## sillenite-type Bi12SiO20, neutral point defect Va_{Si}, μ_Si at the Si-rich limit
r2SCAN meta-GGA results
formation energy without structural relaxation: 15.32 eV
net magnetic moment change Δμ: 2 μ_B

## barium niobium oxide (Ba3Nb5O15) (P4/mbm, No. 127), neutral point defect Va_{Ba}, 2a position, fractional coordinates 0, 0, 0, barium-rich environment
r2SCAN meta-GGA results
formation energy without structural relaxation: 5.41 eV
net magnetic moment change Δμ: 0.0 μ_B

## B-type AlP3O9 (P2_1/c, No. 14), neutral point defect Va_{O}, lattice site 4e, (x, y, z) = (0.07, 0.15, 0.14), at the O-rich chemical potential
r2SCAN meta-GGA results
formation energy without structural relaxation: 5.04 eV
net magnetic moment change Δμ: 0.0 μ_B

## scandium chromium germanide (ScCr6Ge6) (Amm2, No. 38), neutral point defect Va_{Cr}, Wyckoff position 4c at (0.25, 0, 0.48), Cr-rich limit
r2SCAN meta-GGA results
formation energy without structural relaxation: 0.75 eV
net magnetic moment change Δμ: 4.4 μ_B

## W2O4(PO4) (P2_12_12_1, No. 19), neutral point defect Va_{O}, 4a position, fractional coordinates 0.04, 0.73, 0.0, oxygen-rich environment
r2SCAN+U results
formation energy without structural relaxation: 5.78 eV
net magnetic moment change Δμ: 2 μ_B

## monoclinic InVO4 (C2/m, No. 12), neutral point defect Va_{In}, 4g site at (0, 0.19, 0), under In-rich conditions
r2SCAN meta-GGA results
formation energy without structural relaxation: 10.84 eV
net magnetic moment change Δμ: 1 μ_B

## In2AsP (I-42d, No. 122), neutral point defect Va_{As}, μ_As at the As-rich limit
r2SCAN+rVV10 results
formation energy without structural relaxation: 3.09 eV

## SmCoGe (Pnma), neutral Ge vacancy, Ge-rich
r2SCAN meta-GGA results
formation energy without structural relaxation: 3.69 eV
ΔM_tot (excluding 4f moments): 0.2 μ_B

## Zn5TeSe4 (I-4m2, No. 119), neutral point defect Va_{Zn}, lattice site 4e, (x, y, z) = (0, 0, 0.19), at the Zn-rich chemical potential
r2SCAN meta-GGA results
formation energy without structural relaxation: 3.10 eV
net magnetic moment change Δμ: 0.0 μ_B

## Sc6P3Se2S (C2/m, No. 12), neutral point defect Va_{P}, 2a position, fractional coordinates 0, 0, 0, phosphorus-rich environment
r2SCAN meta-GGA results
formation energy without structural relaxation: 4.22 eV
net magnetic moment change Δμ: 0.0 μ_B

## 1T-VSe2 (P-3m1, No. 164), neutral point defect Va_{V}, μ_V at the V-rich limit
r2SCAN+rVV10 results
formation energy without structural relaxation: 4.44 eV
net magnetic moment change Δμ: -3.4 μ_B

## La3Pd4Zn4 intermetallic (Immm, No. 71), neutral point defect Va_{Pd}, Pd-rich chemical potentials, position 4i, (x, y, z) = (0, 0, 0.22)
r2SCAN meta-GGA results
formation energy without structural relaxation: 1.86 eV
net magnetic moment change Δμ: 0.0 μ_B

## iron aluminum boride (Fe2AlB2) (Cmmm, No. 65), neutral point defect Va_{Fe}, μ_Fe at the Fe-rich limit
r2SCAN meta-GGA results
formation energy without structural relaxation: 1.78 eV
net magnetic moment change Δμ: -3.8 μ_B

## 1T-PtS2 (P-3m1, No. 164), neutral point defect Va_{S}, μ_S at the S-rich limit
r2SCAN+rVV10 results
formation energy without structural relaxation: 2.22 eV
net magnetic moment change Δμ: 0.0 μ_B

## Bi2Cr3O8 (P63mc), neutral O vacancy, site 6c at 0.49 0.51 0.59, O-rich
r2SCAN+U results
formation energy without structural relaxation: 3.76 eV
net magnetic moment change Δμ: 2 μ_B

## CaCTeO5 (Pbca, No. 61), neutral point defect Va_{Te}, μ_Te at the Te-rich limit
r2SCAN meta-GGA results
formation energy without structural relaxation: 9.85 eV
net magnetic moment change Δμ: 2 μ_B

## Nb2SnC MAX phase, neutral point defect Va_{Nb}, μ_Nb at the Nb-rich limit
r2SCAN meta-GGA results
formation energy without structural relaxation: 2.92 eV
net magnetic moment change Δμ: 0.0 μ_B

## strontium silver arsenide (SrAg3As2) (C2/m, No. 12), neutral point defect Va_{Ag}, Ag-rich chemical potentials, position 4i, (x, y, z) = (0.31, 0, 0.56)
r2SCAN meta-GGA results
formation energy without structural relaxation: 0.39 eV
net magnetic moment change Δμ: 0.0 μ_B

## magnesium mercury sulfide (Mg4HgS5) (R3m, No. 160), neutral point defect Va_{Hg}, μ_Hg at the Hg-rich limit
r2SCAN meta-GGA results
formation energy without structural relaxation: 2.86 eV

## Ga8SbAs7 (F-43m), neutral Ga vacancy, site 16e at 0.13 0.13 0.13, Ga-rich
r2SCAN meta-GGA results
formation energy without structural relaxation: 3.54 eV

## gallium sulfide (Ga2S3) (Imm2, No. 44), neutral point defect Va_{S}, 2a position, fractional coordinates 0, 0, 0.24, sulfur-rich environment
r2SCAN meta-GGA results
formation energy without structural relaxation: 2.69 eV
net magnetic moment change Δμ: 0.0 μ_B

## lanthanum aluminum titanium sulfide (La3AlTiS7) (P6_3, No. 173), neutral point defect Va_{La}, μ_La at the La-rich limit
r2SCAN meta-GGA results
formation energy without structural relaxation: 5.98 eV
net magnetic moment change Δμ: -3 μ_B

## CuMgF5 (C2/c), neutral F vacancy, site 8f at 0.02 0.31 0.97, F-rich
r2SCAN meta-GGA results
formation energy without structural relaxation: 2.93 eV
net magnetic moment change Δμ: 0.9 μ_B

## Cu2CdGeSeS3 (Cm), neutral Cd vacancy, Cd-rich
r2SCAN meta-GGA results
formation energy without structural relaxation: 2.26 eV
net magnetic moment change Δμ: 0.0 μ_B

## calcium gold nitride (Ca2AuN) (Cmcm, No. 63), neutral point defect Va_{Ca}, Wyckoff position 4c at (0, 0.28, 0.25), Ca-rich limit
r2SCAN meta-GGA results
formation energy without structural relaxation: 5.81 eV

## RbNdP4O12 (C2/c, No. 15), neutral point defect Va_{O}, Wyckoff position 8f (0.1, 0.38, 0.44), in the O-rich limit
r2SCAN meta-GGA results
formation energy without structural relaxation: 5.52 eV
ΔM_tot (excluding 4f moments): 0.0 μ_B

## LaAu2 intermetallic (P6/mmm, No. 191), neutral point defect Va_{Au}, μ_Au at the Au-rich limit
r2SCAN meta-GGA results
formation energy without structural relaxation: 1.55 eV

## CaRh3B2 (P6/mmm), neutral Ca vacancy, Ca-rich
r2SCAN meta-GGA results
formation energy without structural relaxation: 2.75 eV
net magnetic moment change Δμ: 0.0 μ_B

## Gd2SiO5 (C2/c, No. 15), neutral point defect Va_{Si}, μ_Si at the Si-rich limit
r2SCAN meta-GGA results
formation energy without structural relaxation: 15.78 eV
net magnetic moment change Δμ: 2 μ_B

## Y3Sn4 (Cmcm), neutral Y vacancy, site 4c at 0 0.06 0.25, Y-rich
r2SCAN meta-GGA results
formation energy without structural relaxation: 3.36 eV

## Ni7PtSi8 (P-1), neutral Si vacancy, site 2i at 0.21 0.62 0.14, Si-rich
r2SCAN meta-GGA results
formation energy without structural relaxation: 1.68 eV
net magnetic moment change Δμ: 0.0 μ_B

## yttrium bismuth oxide (YBiO4) (C2/c, No. 15), neutral point defect Va_{O}, Wyckoff position 8f (0.18, 0.28, 0.67), in the O-rich limit
r2SCAN meta-GGA results
formation energy without structural relaxation: 2.47 eV
net magnetic moment change Δμ: 0.0 μ_B